Computed values

Cu3Rh2Sr [Cmmm]
functional: r2SCAN
calculated density: 8.25 g/cm³
cohesive energy per atom: 4.19 eV atom⁻¹
density of states at the Fermi level: 0.471 per eV per atom

CdAuSi3As5 [P1]
functional: r2SCAN
calculated density: 5.60 g/cm³
energy above the lowest-energy combination of other phases: 73 meV/atom
cohesive energy per atom: 3.37 eV atom⁻¹

Cs2InCl5 [Cmcm]
functional: r2SCAN+rVV10
calculated density: 3.38 g/cm³
energy above the lowest-energy combination of other phases: 18 meV/atom
cohesive energy per atom: 3.33 eV atom⁻¹

MoLiO2 [R-3m]
functional: r2SCAN+U
calculated density: 5.53 g/cm³
energy above the lowest-energy combination of other phases: -39 meV/atom